First-principles data

Crystal  System  Functional  Remark  Result
cation–anion codoped Pca2₁ Hf0.5Zr0.5O2 (Al on 3.12% of cation sites, F on 1.56% of anion sites)  zero pressure, single Zr16Hf15AlO63F SQS realization, lowest switching path found with all atoms free to move independently, 32 f.u.  r²SCAN  not checked against measurements  ferroelectric switching energy barrier 45.4 meV per formula unit
polar orthorhombic (Pca21) Hf0.5Zr0.5O2 with Ti on 6.25% of the cation sites  (111) film at +1% biaxial strain, one quasi-random Hf15Zr15Ti2O64 cell, lowest unconstrained path found for polarization reversal in 32 formula units  HSE06 on r2SCAN+rVV10 geometries  not checked against measurements  ferroelectric switching energy barrier 44.4 meV per formula unit
Pca2_1 Hf0.5Zr0.5O2:V with 12.5% V and 3.12% charge-compensating vacancies, both on the cation sublattice  σ = 0, Zr14Hf13V4O64 SQS (one configuration), homogeneous P reversal through Pbcm, O anions traversing the metal planes  PBEsol  not checked against measurements  ferroelectric switching energy barrier 127.1 meV per formula unit; ΔE(reversed − initial), same dopant site occupancy -0.8 meV per formula unit; half the switched polarization along c 83.9 μC/cm²
HfO2 in space group Pca2₁ (No. 29)  (111) film, in-plane biaxial strain 0%, best (lowest) unconstrained path found for reversing P in 32 f.u.  LDA  not checked against measurements  ferroelectric switching energy barrier 61.1 meV per formula unit
polar o-ZrO2 with 6.25% of the cations replaced by Sc and 1.56% of the O sites left vacant as compensation  (111) film, +2% biaxial strain, Zr30Sc2O63 SQS cell, homogeneous polarization switching with polar and spacer layers interchanged  r²SCAN  not checked against measurements  ferroelectric switching energy barrier 16.9 meV per formula unit; ΔE(reversed − initial), same dopant site occupancy 4.5 meV per formula unit; half the switched polarization along c 40.1 μC/cm²
polar o-ZrO2 with 3.12% of the cations replaced by Zn and 1.56% of the O sites left vacant as compensation  σ = 0, Zr31ZnO63 SQS (one configuration), homogeneous P reversal through Pbcm, O anions traversing the metal planes  LDA  not checked against measurements  ferroelectric switching energy barrier 123.9 meV per formula unit; ΔE(reversed − initial), same dopant site occupancy 0.0 meV per formula unit; half the switched polarization along c 65.9 μC/cm²
AlN in the wurtzite structure  ε = +3% (biaxial), (0001) film, collective wurtzite-to-wurtzite inversion via the layered-hexagonal geometry  r2SCAN+rVV10  not checked against measurements  ferroelectric switching energy barrier 212.6 meV per formula unit
layer-ordered aluminum-substituted HfO2 in the polar oIII phase (Pca2_1, 12.5 cat.% dopant filling consecutive cation planes in turn normal to a, compensated by V_O on 3.12% of the O sublattice)  uniform switching with interconversion of polar and spacer layers, Hf28Al4O62 supercell, no external stress  PBEsol  not checked against measurements  ferroelectric switching energy barrier 43.2 meV per formula unit; ΔE(reversed − initial), same dopant site occupancy 17.7 meV per formula unit; half the switched polarization along c 38.5 μC/cm²
In- and Ta-codoped o-Hf0.5Zr0.5O2 (Pca2₁), In at 3.12% and Ta at 3.12% of the cation sublattice  zero pressure, single Hf15Zr15InTaO64 SQS realization, lowest switching path found with all atoms free to move independently, 32 f.u.  PBEsol  not checked against measurements  ferroelectric switching energy barrier 53.5 meV per formula unit
wurtzite GaN with B on 4.17% of the cation sites  (0001) film at +2% biaxial strain, one quasi-random Ga46B2N48 cell, uniform polarization reversal through the layered hexagonal structure  LDA  not checked against measurements  ferroelectric switching energy barrier 460.7 meV per formula unit; ΔE(reversed − initial), same dopant site occupancy 0.0 meV per formula unit
Ca- and W-codoped o-Hf0.5Zr0.5O2 (Pca2₁), Ca at 6.25% and W at 6.25% of the cation sublattice  σ = 0, Hf14Zr14Ca2W2O64 SQS (one configuration), homogeneous P reversal through Pbcm, O anions traversing the metal planes  LDA  not checked against measurements  ferroelectric switching energy barrier 135.1 meV per formula unit; ΔE(reversed − initial), same dopant site occupancy 0.6 meV per formula unit; half the switched polarization along c 67.1 μC/cm²
Lu- and Ta-codoped o-ZrO2 (Pca2₁), Lu at 3.12% and Ta at 3.12% of the cation sublattice  σ = 0, Zr30LuTaO64 SQS (one configuration), homogeneous P reversal through Pbcm, O anions traversing the metal planes  r²SCAN  not checked against measurements  ferroelectric switching energy barrier 144.1 meV per formula unit; ΔE(reversed − initial), same dopant site occupancy 0.0 meV per formula unit; half the switched polarization along c 68.1 μC/cm²
polar o-HfO2 with 3.12% of the cations replaced by Ca and 1.56% of the O sites left vacant as compensation  (111) film, in-plane biaxial strain -1%, a single quasi-random Hf31CaO63 configuration, best (lowest) unconstrained path found for reversing P in 32 f.u.  r2SCAN+rVV10  not checked against measurements  ferroelectric switching energy barrier 40.8 meV per formula unit
polar orthorhombic (Pca21) HfO2 with Ce on 6.25% of the cation sites  (001) film at -3% biaxial strain, one quasi-random Hf30Ce2O64 cell, uniform polarization reversal with the polar and spacer layers swapping roles  PBEsol  not checked against measurements  ferroelectric switching energy barrier 65.9 meV per formula unit; ΔE(reversed − initial), same dopant site occupancy 0.0 meV per formula unit; half the switched polarization along c 60.2 μC/cm²
cation–anion codoped Pca2₁ ZrO2 (Nb on 12.5% of cation sites, N on 6.25% of anion sites)  zero stress, one Zr28Nb4O60N4 SQS supercell, coherent switching path through the t-phase  r²SCAN  not checked against measurements; the tetragonal structure is distorted  ferroelectric switching energy barrier 37.3 meV per formula unit; ΔE(reversed − initial), same dopant site occupancy -0.2 meV per formula unit; half the switched polarization along c 52.0 μC/cm²
Zn and Mo co-doped wurtzite AlN (6.25% and 2.08% of cation sites, respectively)  zero pressure, single Al44Zn3MoN48 SQS realization, lowest switching path found with all atoms free to move independently, 48 f.u.  LDA  not checked against measurements  ferroelectric switching energy barrier 83.4 meV per formula unit
wurtzite Al0.75Sc0.25N with Ga on 16.7% of the cation sites  (0001) film at +3% biaxial strain, one quasi-random Al28Sc12Ga8N48 cell, lowest unconstrained path found for polarization reversal in 48 formula units  PBEsol  not checked against measurements  ferroelectric switching energy barrier 54.7 meV per formula unit
wurtzite Al0.67Sc0.33N with B on 8.33% of the cation sites  stress-free, one quasi-random Al28Sc16B4N48 cell, lowest unconstrained path found for polarization reversal in 48 formula units  HSE06 on r2SCAN+rVV10 geometries  not checked against measurements  ferroelectric switching energy barrier 48.4 meV per formula unit
polar o-HfO2 with 6.25% of the cations replaced by Si  biaxially strained (0%) (111) film, single Hf30Si2O64 SQS, coherent polarization reversal through the tetragonal structure  r2SCAN+rVV10  not checked against measurements; the tetragonal structure is distorted  ferroelectric switching energy barrier 28.4 meV per formula unit; ΔE(reversed − initial), same dopant site occupancy 15.6 meV per formula unit; half the switched polarization along c 41.4 μC/cm²; out-of-plane component of the spontaneous polarization (P_s) 24.3 μC/cm²
wz-ZnO with a cation-site Cd concentration of 25%  zero pressure, single Zn36Cd12O48 SQS realization, lowest switching path found with all atoms free to move independently, 48 f.u.  HSE06 on r2SCAN+rVV10 geometries  not checked against measurements  ferroelectric switching energy barrier 49.4 meV per formula unit
HfO2:Zr in the polar orthorhombic phase at 25% cation substitution, the dopants filling adjacent (100) cation planes in turn  Hf24Zr8O64 cell at zero stress, coherent polarization reversal via the tetragonal structure  HSE06 on r2SCAN+rVV10 geometries  not checked against measurements  ferroelectric switching energy barrier 69.2 meV per formula unit
wurtzite GaN with 6.25% Mg on the cation sublattice compensated by V_N on 2.08% of N sites  zero stress, single Ga45Mg3N47 SQS, homogeneous polarization switching via the nonpolar h-BN-like phase  HSE06 on r2SCAN+rVV10 geometries  not checked against measurements  ferroelectric switching energy barrier 424.8 meV per formula unit
polar orthorhombic (Pca21) ZrO2 with Mg on 3.12% of the cation sites and compensating vacancies on 1.56% of the O sites  (111) film at 0% biaxial strain, one quasi-random Zr31MgO63 cell, uniform polarization reversal with oxygen crossing the cation planes, through Pbcm  PBEsol  not checked against measurements  ferroelectric switching energy barrier 131.5 meV per formula unit; ΔE(reversed − initial), same dopant site occupancy 0.0 meV per formula unit; half the switched polarization along c 65.5 μC/cm²
polar orthorhombic (Pca21) ZrO2 with Ti on 18.8% of the cation sites  stress-free, one quasi-random Zr26Ti6O64 cell, uniform polarization reversal with oxygen crossing the cation planes, through Pbcm  HSE06 on r2SCAN+rVV10 geometries  not checked against measurements  ferroelectric switching energy barrier 125.0 meV per formula unit
polar Pca2₁ ZrO2 with anion-site N at 3.12% and charge-compensating O vacancies at 1.56% of the O sites  stress: 0, cell: Zr32O61N2, polarization reversal path: lowest found without constraints, formula units switched: 32  LDA  not checked against measurements; its saddle is one of uniform reversal  ferroelectric switching energy barrier 23.7 meV per formula unit
O-doped wurtzite Al0.67Sc0.33N with O on 12.5% of anion sites and charge-compensating vacancies on 4.17% of cation sites  zero stress, single Al30Sc16N42O6 SQS, homogeneous polarization switching via the nonpolar h-BN-like phase  HSE06 on r2SCAN+rVV10 geometries  not checked against measurements  ferroelectric switching energy barrier 98.8 meV per formula unit
wurtzite GaN with Mg on 12.5% of the cation sites and Si on 12.5% of the cation sites  stress-free, one quasi-random Ga36Mg6Si6N48 cell, uniform polarization reversal through the layered hexagonal structure  r²SCAN  not checked against measurements  ferroelectric switching energy barrier 432.4 meV per formula unit; ΔE(reversed − initial), same dopant site occupancy 1.7 meV per formula unit; half the switched polarization along c 134.1 μC/cm²
polar o-Hf0.5Zr0.5O2 with 6.25% of the cations replaced by Ce  (001) film, in-plane biaxial strain +2%, a single quasi-random Hf15Zr15Ce2O64 configuration, best (lowest) unconstrained path found for reversing P in 32 f.u.  PBEsol  not checked against measurements; the path passes a structure below both polar states; its saddle is one of uniform reversal  ferroelectric switching energy barrier 14.6 meV per formula unit
wurtzite Al0.75Sc0.25N with 12.5% Mg on the cation sublattice compensated by V_N on 4.17% of N sites  zero pressure, single Al30Sc12Mg6N46 SQS realization, lowest switching path found with all atoms free to move independently, 48 f.u.  LDA  not checked against measurements  ferroelectric switching energy barrier 10.8 meV per formula unit
wz-AlN with a cation-site Gd concentration of 8.33%  uniform switching path through layered-hexagonal, (0001) film, ε_biax = +1%, one quasirandom Al44Gd4N48 cell  LDA  not checked against measurements  ferroelectric switching energy barrier 320.1 meV per formula unit; ΔE(reversed − initial), same dopant site occupancy 0.6 meV per formula unit
wz-GaN with a cation-site Gd concentration of 16.7%  (0001) film, in-plane biaxial strain +1%, a single quasi-random Ga40Gd8N48 configuration, best (lowest) unconstrained path found for reversing P in 48 f.u.  PBEsol  not checked against measurements  ferroelectric switching energy barrier 81.5 meV per formula unit
wurtzite GaN with Y on 16.7% of the cation sites  (0001) film at -2% biaxial strain, one quasi-random Ga40Y8N48 cell, uniform polarization reversal through the layered hexagonal structure  r2SCAN+rVV10  not checked against measurements  ferroelectric switching energy barrier 528.7 meV per formula unit; ΔE(reversed − initial), same dopant site occupancy 4.6 meV per formula unit